When YS (Fm-3m) is measured, the density is 4.92 g/cm³ (cubic). We ran DFT-r2SCAN on NaCl-type YS and found that its density ρ is 4.76 g/cm^3, its cohesive energy E_c is 5.80 eV/atom and its total density of states (TDOS) at E_F is 0.448 per eV per atom.